Simulation summary

1. beta-gallium oxide (C2/m), Ga self-interstitial neighboring C incorporated on the O sublattice (Gaᵢ–C_O), charge +1, on the Ga site with 4 O at 1.84 to 1.87 Å and the O site with 3 Ga at 1.84 to 1.94 Å, atom: C with 4 Ga at 1.82 to 1.94 Å, part of the defect: HSE06 ΔSCF on r2SCAN geometries (remark: such values missed their lab check) C 1s core-level shift with respect to the carbon interstitial in the +4 charge state -10.63 eV
2. the reaction SiH3I* → SiH3* + I* on Si-terminated TiSi(210) (axes b < c < a): harmonic transition-state theory on rev-vdW-DF2 (remark: this method missed its lab check on barriers; it probably has a faster way to split) log10(k1/s⁻¹), forward step, T = 200 °C 12.3, log10(k1/s⁻¹), forward step, T = 300 °C 12.3, log10(k1/s⁻¹), forward step, T = 400 °C 12.3, log10 of the reverse rate constant in s⁻¹ at 300 °C, per site at unit coverages 11.3, log10 of the reactive sticking probability at 300 °C 0.0
3. monoclinic hafnium oxide (P2₁/c), interstitial N atom neighboring F incorporated on the O sublattice (Nᵢ–F_O), charge +1, spin 1/2, on the O site with 3 Hf at a mean 2.08 Å, about C1 symmetry, nucleus: O with 4 Hf at 2.13 to 2.27 Å, 2.77 Å from the atom with the most spin: r2SCAN on HSE06 geometries (remark: this charge is never the stable one; in a test radical the isotropic part was over 25% off the all-electron value) ¹⁷O hyperfine coupling (Axx + Ayy + Azz)/3 -16.1 MHz, A_dip(¹⁷O) (A∥ = A_iso + 2A_dip) -5.02 MHz
4. Cu substituting for Al at the Σ3 (111)[11̄0] symmetric tilt grain boundary in NiAl with the CsCl structure, areal solute density 1/0.57 nm⁻²: r²SCAN (remark: not checked against measurements) ΔW_sep per solute atom (Rice-Wang), solute at the most stable site of either fracture surface, negative for embrittlement -0.07 eV, solute-induced change in work of separation, with the solute at its most stable site on either fracture surface -0.02 J m⁻², surface binding energy of the solute with respect to a substitutional site in bulk NiAl, most stable site on either fracture surface, negative for binding -0.08 eV
5. amorphous In-Ga-Zn oxide (In:Ga:Zn = 4:2:3), Zn atom (bonded to 4 O; 3.03 Å from the defect) at an O vacancy holding one H (charge +1; as H on metal; the missing O was bonded to 1 In, 1 Ga and 1 Zn; nearest metals Ga at 1.9 Å, Zn at 2.3 Å, In at 2.6 Å, Zn at 3.0 Å and In at 3.5 Å): r²SCAN (remark: not checked against measurements; a learned potential made the glass; without the cell's charged background, about 0.2 eV higher per unit of positive charge; with the core hole its sign may differ) Zn 1s BE shift (initial state only) vs. mean Zn BE of the defect-free film 0.57 eV, initial-state contribution to the Zn 1s binding energy shift, referenced to the same atom with no defect present 0.19 eV
6. (CH₃)₃CN adlayer on Si-terminated Mo₅Si₃(110), cell cross-section 1.68 nm^2: rev-vdW-DF2 (remark: at best metastable in rev-vdW-DF2; a forced packing, past saturation; may be far too high, as forms that rebuild the surface were set aside) work function at an adsorbate density of 6.0 nm⁻² 4.08 eV, average QTAIM (Bader) charge per adsorbate at 6.0 nm⁻² -1.14 e
7. LaPdGa6 (P4/mmm), r2SCAN structure: LAK + Boltzmann transport with a constant mean free path (remark: not checked against measurements) [ρ(B) − ρ(0)]/ρ(0) (orbital, B ⊥ J, mean of three axes, Bλ = 100 T nm) 4.2 %, [ρ(B) − ρ(0)]/ρ(0) (orbital, B ⊥ J, mean of three axes, Bλ = 1000 T nm) 89 %, longitudinal orbital MR ratio [ρ(B) − ρ(0)]/ρ(0) at Bℓ = 100 T nm, three-axis mean 2.1 %, longitudinal orbital MR ratio [ρ(B) − ρ(0)]/ρ(0) at Bℓ = 1000 T nm, three-axis mean 27 %
8. a free-standing (111) film of 5 cation layers cut from polar orthorhombic (Pca21) Hf0.5Zr0.5O2, polar axis c, Hf and Zr in alternate planes, with 2 H2O taken up on each face per 45 Å² cell: r2SCAN+rVV10 (remark: not checked against measurements) mean length of the bonds from OH to its 2 coordinating metal ions at the negative polar termination 2.13 angstrom, average Bader charge of OH coordinated to 2 cations on the negatively polarized surface -0.68 e
9. Mg-doped wurtzite ZnO with Mg on 58.3% of cation sites, fully relaxed, single Mg₂₈Zn₂₀O₄₈ SQS: DFT-LDA (remark: not checked against measurements) cell length a 3.222 angstrom, c-axis lattice parameter 5.076 angstrom
10. clean germanium-terminated silicon (001) surface, 2×1, reaction N (adatom) + Ge (top layer) → N (top layer) + Ge (adatom) (an adatom's exchange into the top layer), periodic surface cell, 2.36 nm²: transition-state theory on HSE06-D3(BJ)//r2SCAN+rVV10 (remark: not checked against measurements) log10 of the rate constant in s⁻¹ at 400 °C 9.9, log10 of the rate constant in s⁻¹ at 600 °C 10.5, log10 of the rate constant in s⁻¹ at 800 °C 10.9, log10 of the rate constant in s⁻¹ at 1000 °C 11.1
11. bare Si(100), with buckled dimers (p(2×2)), reaction AsH3 → AsH2* + H*, 1.18 nm² cell: HSE06-D3(BJ)//r2SCAN+rVV10 (remark: r2SCAN+rVV10 missed its lab check on barriers; a lower path may exist) activation energy from the adsorbed state 0.31 eV, TS energy relative to separated reactants -0.88 eV
12. Al₃Zr (zirconium trialuminide) (Pm3̄m), Al self-interstitial (Alᵢ), lowest-energy non-dumbbell interstitial found, in an open site: PBEsol + dilute-defect thermodynamics (remark: not checked against measurements) apparent defect formation energy at 300 °C, stoichiometric composition 3.60 eV, apparent defect formation energy at 300 °C, 0.2 at.% excess Al 3.34 eV, apparent defect formation energy at 300 °C, 0.2 at.% excess Zr 3.81 eV
13. *SiH₃Br → *SiH₂Br + *H on t-WSi₂(112) (tetragonal phase, Si-terminated): RPBE//rev-vdW-DF2 transition-state energy relative to the gas-phase reactant 0.67 eV
14. formation of SiH(CH₂)(CH₃)₂ and OH from SiH(CH₃)₃ and a free O atom via gas-phase abstraction: r2SCAN-D4//ωB97X-D3(BJ) enthalpy change from reactants to products at 298 K -29.8 kJ/mol
15. reactant complex of the gas-phase oxidative addition Ru(chd)(CO)2 + SiH2Cl2 → RuH(SiHCl2)(chd)(CO)2, singlet; chd: 1,3-cyclohexadiene: PW6B95-D3(BJ)//ωB97X-D3(BJ) (remark: not checked against measurements) enthalpy relative to the separated reactants at 298 K -49.9 kJ/mol
16. α-cristobalite SiO₂ cut along the (101) plane and hydroxylated to 4.9 Q³ Si–OH groups per nm², etch step (*O)3Si(CF3) + HCl(g) → (*O)2SiCl(CF3) + *OH (HCl breaking the Si-O back bond), supercell cross-section 1.63 nm²: HSE06-D3(BJ)//r2SCAN+rVV10 with a ωB97M-V cluster correction (remark: not checked against measurements) E_ads of the reactant (negative if bound) -0.39 eV, reaction energy from separated reactants to product 0.30 eV